Q: What does DFT (r2SCAN) give for an oxygen-for-nitrogen substitution (site 1 of 2) in Hf2CN [C2/m] (doped with 25% oxygen) (remark: doubtful: the average over energy may be far from the value at the Fermi level itself, and can even change the other way)?
A: The mean density of states in a window of roughly ±0.4 eV centred on EF is 0.239 states/eV per atom.

Q: What does DFT (PBE) give for a neutral tantalum-site vacancy in WTaSSe3 [P3m1] (24 atoms per supercell)?
A: The mean density of states in a window of roughly ±0.4 eV centred on EF is 0.292 states/eV per atom.

Q: What does PBE+D3(BJ) give for a mercury-for-indium substitution (next to 9 Al, 4 Cu and 2 In) in AlInCu [Amm2] (doped with 8.33% mercury)?
A: The mean density of states in a window of roughly ±0.4 eV centred on EF is 0.338 states/eV per atom.

Task: estimate the r2SCAN+D3(BJ) result for NbW2MoS8 [Pmm2].
Answer: mean density of states in a window of roughly ±0.4 eV centred on EF 0.213 states/eV per atom

Task: estimate the DFT (PBE) result for V substituting for W in D019 WCo3 [P63/mmc] (1 in 6) (remark: doubtful: the average over energy may be far from the value at the Fermi level itself, and can even change the other way).
Answer: mean density of states in a window of roughly ±0.4 eV centred on EF 0.839 states/eV per atom and spin polarisation of the electronic states near the Fermi level -10.05 %

Task: estimate the PW91 result for ZnCa2GeSi2 [Pmm2].
Answer: mean density of states in a window of roughly ±0.4 eV centred on EF 0.334 states/eV per atom

Task: estimate the AM05 result for S substituting for As (next to 6 Ir and 3 Sc) in ScIrAs [P-62m] (11.1% S).
Answer: mean density of states in a window of roughly ±0.4 eV centred on EF 0.428 states/eV per atom

Task: estimate the DFT-LDA result for MoTiS2Se2 [P3m1].
Answer: mean density of states in a window of roughly ±0.4 eV centred on EF 0.285 states/eV per atom

Q: What does r2SCAN+D3(BJ) give for MoZrS4 [R3m] (remark: doubtful)?
A: The mean density of states in a window of roughly ±0.4 eV centred on EF is 0.161 states/eV per atom.

Task: estimate the DFT (PBE) result for an antimony-for-silicon substitution in C54 TiSi2 (biaxial ε∥ = +2.4% on (001), 6.25% Sb).
Answer: mean density of states in a window of roughly ±0.4 eV centred on EF 0.342 states/eV per atom

Q: What does DFT (PBEsol) give for calcite-type FeCO3?
A: The mean density of states in a window of roughly ±0.4 eV centred on EF is 0.632 states/eV per atom, the spin polarisation of the electronic states near the Fermi level is -99.96 % and the largest atomic spin magnetic moment is 3.587 μ_B.
Experiment gives FeCO3 (R-3c) an ordered moment of 5 μB (calcite type, for Fe, neutron diffraction).

Task: estimate the DFT (PBE) result for an iron-for-platinum substitution in A15 PtNb3 (doped with 25% iron).
Answer: mean density of states in a window of roughly ±0.4 eV centred on EF 0.935 states/eV per atom, spin polarisation of the electronic states near the Fermi level 6.75 %, total spin moment per cell 0.730 μ_B and largest atomic spin magnetic moment 1.156 μ_B

Task: estimate the DFT (PBEsol) result for CsCl-type AlRu.
Answer: mean density of states in a window of roughly ±0.4 eV centred on EF 0.730 states/eV per atom

Task: estimate the DFT (r2SCAN) result for a neutral Mn vacancy in LiMnAs [P4/nmm] (24-atom cell).
Answer: mean density of states in a window of roughly ±0.4 eV centred on EF 0.201 states/eV per atom, spin polarisation of the electronic states near the Fermi level 49.24 %, total spin moment per cell 3.079 μ_B and largest atomic spin magnetic moment 3.814 μ_B

Task: estimate the DFT-LDA result for Al substituting for Si (10-fold site) in ZrTiGe2Si2 [C2] (8.33% Al).
Answer: mean density of states in a window of roughly ±0.4 eV centred on EF 0.372 states/eV per atom

Task: estimate the DFT (PBEsol) result for a platinum-for-copper substitution (8-fold site) in Al2Cu3Co [R-3m] (doped with 16.7% platinum).
Answer: mean density of states in a window of roughly ±0.4 eV centred on EF 0.733 states/eV per atom, spin polarisation of the electronic states near the Fermi level -23.76 % and largest atomic spin magnetic moment 0.581 μ_B